Computed values

reaction Sc(acac)* → Sc* + acac* on Sc/Si-terminated ScSi(010) (axes c < a < b), acac: acetylacetonate / harmonic transition-state theory on rev-vdW-DF2 (remark: this method missed its lab check on barriers; the program warned about an electronic state) / decadic logarithm of the forward rate coefficient in s⁻¹ at 200 °C: -12.6 / decadic logarithm of the forward rate coefficient in s⁻¹ at 300 °C: -8.0 / decadic logarithm of the forward rate coefficient in s⁻¹ at 400 °C: -4.7 / log₁₀(k_−1/s⁻¹), reverse step, per site with θ = 1 for each reacting adsorbate, T = 300 °C: 11.0
quartz (O2Si) in #154, F_O–F_O pair, charge +1, spin 1/2, about C1 symmetry, nucleus: O with 2 Si at 1.58 to 1.64 Å, 3.38 Å from the atom with the most spin / r2SCAN on HSE06 geometries (remark: this charge is never the stable one; in a test radical the isotropic part was over 25% off the all-electron value) / ¹⁷O isotropic hyperfine coupling constant: -61.2 MHz / anisotropic ¹⁷O hyperfine coupling constant b (A∥ = a + 2b): -5.74 MHz
alpha-Al2O3 / HSE06 / on-site spring constant k_min of aluminum in the most compliant direction: 19.9 eV/Å² / intermediate principal on-site spring constant k_mid of aluminum: 22.7 eV/Å² / on-site IFC of Al (stiffest axis): 22.7 eV/Å²
gaseous SiHF2I⁺, doublet, cation of: difluoroiodosilane / ωB97X-D3(BJ) / ∠H–Si–I: 108 °
AlNb3 in #223, chlorine displaced off-center from the niobium lattice site / LAK + defect scattering theory (remark: not checked against measurements; the lattice has imaginary phonons in one or more functionals; may not be converged with the cell's size; may depend on the cell's size) / dilute-limit defect resistivity per at.%: 48.2 μΩ cm per at.%
bare, unpassivated (-111) surface of the monoclinic polymorph of HfO2, surface Hf atom (bonded to 6 O; 1.4 Å below the surface's top heavy atom; one of 9 alike) / PBEsol ΔSCF on r2SCAN+rVV10 geometries (remark: its lab check passed, but had no case like this; less sure for a transition metal in a compound) / Hf 4f7/2 CLS relative to the substrate component: 0.11 eV
hydrogenated amorphous silicon carbide (a-SiC:H, 42 at.% H, Si40C44H60 cell), reaction Si-C + NH3 → Si-NH2 + H-C of one molecule with one Si-C bond, at one 1.91 Å bond picked as typical, with the attacked Si bonded to 4 C, and the leaving C to 1 H and 3 Si at angles of 107°, 111° and 115° to the bond / r2SCAN+rVV10 (remark: the glass is a bond-switching model) / ΔZPE of the pre-reaction complex (vs. free molecule + bare glass): 0.16 eV / ZPE of the transition state minus that of the free gas and the empty glass: 0.00 eV
a-InGaZnO (In:Ga:Zn = 5:1:3), O atom (neighbours Zn at 1.98 Å (which has 4 O), In at 2.18 Å (5 O), In at 2.23 Å (6 O), In at 2.29 Å (5 O); 2.73 Å from the defect) at an O vacancy holding one H (charge 0; as H on metal; the missing O was bonded to 2 In, 1 Ga and 1 Zn; nearest metals In at 2.0 Å, In at 2.0 Å, In at 2.6 Å, In at 3.3 Å and Ga at 3.5 Å) / LAK on r2SCAN geometries (remark: not checked against measurements; a learned potential made the glass; the structure isn't a minimum in HSE06; it may ionize in a larger cell; this form is never the stable one in HSE06) / Fermi contact coupling A_iso of ¹⁷O: -102 MHz / ¹⁷O HFC tensor principal value of least magnitude: -93.0 MHz / ¹⁷O hyperfine tensor eigenvalue of second-largest magnitude: -93.0 MHz / largest-magnitude principal component of the oxygen-17 hyperfine interaction: -122 MHz
Cl-atom loss on electron ionization of gaseous Si(SiH3)Cl2 (products: Si(SiH3)Cl⁺ + Cl + 2 e⁻) / ωB97M-V//ωB97X-D3(BJ) (remark: not checked against measurements) / thermodynamic threshold (T = 0 K): 11.61 eV
lanthanum and niobium co-doped ZrO2, monoclinic P21/c polymorph, 6.25% and 6.25% of cation sites respectively, clamped to the polar phase's (001) plane at -2% biaxial strain, in its own lowest orientation, one quasi-random Zr28La2Nb2O64 cell / PBEsol (remark: not checked against measurements) / smallest pseudocubic lattice constant: 4.985 Å / bpc (apc ≤ bpc ≤ cpc): 5.172 Å / largest pseudocubic lattice parameter: 5.431 Å
vacuum-separated ZrO2 (110) slab containing 8 cation planes and constructed from the non-centrosymmetric orthorhombic structure (space group Pca2_1), polar axis c, at -3% biaxial strain, bare / r2SCAN+rVV10 (remark: not checked against measurements; it may have no barrier to the lower form; only metastable) / surface energy per unit area (mean of both faces, relative to the equally strained crystal): 2.1 J/m^2 / energy difference ΔE relative to the undeformed monoclinic (P21/c) bulk crystal: 678.5 meV per cation / energy relative to the most stable structure found for this film: 49 meV per cation / unsigned vacuum potential jump ΔV_vac between opposite faces: 0.86 eV
gaseous RhFCl⁻, triplet, anion of: chlorofluororhodium / ωB97X-D3(BJ) / Hirshfeld atomic charge of Rh: -0.04 e / Hirshfeld atomic charge of F: -0.47 e / Hirshfeld atomic charge of Cl: -0.49 e / Hirshfeld spin population on the Rh atom: 1.80 / Hirshfeld spin population on the F atom: 0.10 / Hirshfeld spin population on the Cl atom: 0.11